First-principles data

Within HSE06 ΔSCF on r2SCAN+rVV10 geometries, an Al atom (bonded to 3 C, and to N of the surface) of intact adsorbed AlMe3 on (3NH₂ + NH₃)/AlN(0001) with one adsorbate on each top-layer Al (surface coverage 1.00 nm⁻²) (remark: its lab check passed, but had no case like this; the slab has an unscreened polarization field; the slab's own field lowers the top's lines by roughly 0.55 eV against the substrate's; its calibration, in a metal, may not carry over) is found to have an E_B(Al 2p3/2) (adsorbate-free surface E_vac = 0, calibrated to one experimental line) of 76.21 eV.
Within transition-state theory on optB88-vdW//r2SCAN+rVV10, the reaction Mo(PhEt)2 → C16H19Mo* + H* (by C-H scission; Mo(PhEt)2 = bis(ethylbenzene)molybdenum) at a full inhibitor layer of acetic acid (bound by AcOH → C2H3O* + O* + ½ H2; 3.9 per nm²), less one molecule per cell, on clean molybdenum (110) surface (1.54 nm² surface unit cell, gas-phase pressure of 10 Pa) (remark: not checked against measurements; an unconfirmed saddle; the adsorbed precursor is ionized, so this holds only at about one per cell; the inhibitors move aside, over an unknown barrier; with estimated vibrations) is found to have an Arrhenius activation energy of the surface reaction starting from the adsorbed state at 250 °C of 0.15 eV and a log10 of the rate constant from the adsorbed state in s⁻¹ at 250 °C of 11.0.
a wurtzite Al₀.₇₅Sc₀.₂₅N(0001) capacitor with short-circuited Cr(111) electrodes (abrupt-interface single-domain slab with 8 cation planes, minority cations forming ordered zigzag chains, film lattice imposed in plane on bcc Cr) was studied in LDA on r2SCAN+rVV10 geometries (remark: the same calculation in r2SCAN+rVV10 missed its lab check; the electrode is strained by up to 7.1%; an electrode reconstructed; sensitive to spin; includes any change in the interface's bonding), where its change in electron barrier height on polarisation reversal (pointing away from the electrode minus towards it) equals -0.03 eV.
Ag in place of one Si atom 1.9 Å below the Si-terminated TaSi2(10-12) surface was studied in BEEF-vdW on rescaled rev-vdW-DF2 geometries (remark: the same calculation in rev-vdW-DF2 missed its lab check on pure metals), where its E_sub (Ag replacing Si, solid Ag and Si as references) equals 2.69 eV and its E_segr from a like site at 4.2 Å depth to this site (negative if exothermic) equals 0.14 eV.
Within HSE06 on r2SCAN+rVV10 geometries, wurtzite ZnO with Mg on 25% of the cation sites, with the dopants confined to every second basal plane (stress-free, Zn36Mg12O48 cell) (remark: this method missed its lab check) is found to have a computed band gap (counting any defect levels) of 3.1 eV.
Within r2SCAN+rVV10 with PBEsol's Born charges and ε∞, Ruddlesden-Popper Sr4Ti3O10 with 2 Al for Ti and 1 O vacancy in 2 formula units (lowest arrangement found, stress-free, space group Amm2, the ideal Ruddlesden-Popper cell's axes a ≤ b, single domain at 0 K and fixed strain) (remark: this method missed its lab check) is found to have a mean static dielectric constant ε_0 of 38.5, a static relative permittivity along the a axis of 45.6, a b-axis static k value of 45.6 and a static dielectric constant along c of 24.2.
Within PBEsol, the 180° polarization domain wall on (213̄0) in wurtzite-structure AgI (IDB* wall with one kink per 2.5 unit cells, moving by kink propagation) (remark: not checked against measurements) is found to have a change in polarization across the domain wall of 44.3 μC cm⁻².
h-BN-like GaN with 29.2% Sc substitution on the cation sublattice, layers constrained to be planar (zero pressure, one Ga₃₄Sc₁₄N₄₈ SQS) was studied in LDA, where its lattice parameter a equals 3.406 Å and its c-axis length equals 4.503 Å.
Within r2SCAN+rVV10, a free-standing (011) slab of monoclinic (P21/c) Hf₀.₅Zr₀.₅O₂ with 8 cation layers (ordered in alternate Hf and Zr planes, 1×2 simulation cell, zero adsorbate coverage) (remark: the same calculation in HSE06 missed its lab check; the k-mesh can miss a band edge) is found to have an IE from the bulk valence band edge (two-face mean) of 6.31 eV.
H_O (one H on an O site) in amorphous In-Ga-Zn oxide with In:Ga:Zn = 2:3:1 (mean over sites, Fermi level at the conduction band minimum, against ½O₂ and ½H₂) was studied in r2SCAN (remark: a learned potential made the glass; not checked against measurements; some of its traps are shallow in r2SCAN, and may ionise in a larger cell), where its formation energy in charge state -1 equals 4.82 eV.
Within B3LYP-D4/C-PCM with 12 explicit outer waters, [Co(C₂H₃N)(H₂O)₅]²⁺ in aqueous solution (octahedral, quartet, ligand bound by 1 N; ligand, in any protonation state: acetonitrile) is found to have a mean coordination bond length ⟨Co–N_lig⟩ of 2.098 Å, an average Co–O_w bond distance of 2.142 Å, a total number of HBs donated to the outer solvating waters of 9 and a total number of HBs accepted from the outer solvating waters of 4.
Within rev-vdW-DF2, O adsorbed on free-standing single-layer SnO (remark: such values missed their lab check) is found to have a charge-state transition level (0/2+) referenced to the VBM of 0.02 eV, a charge-state transition level (0/2+) under the CBM of 3.03 eV, an ε(+2/0) vs. vacuum of -5.57 eV, a charge-state transition level (2-/0) referenced to the VBM of 2.07 eV, a charge-state transition level (2-/0) under the CBM of 0.98 eV and an ε(0/-2) vs. vacuum of -3.51 eV.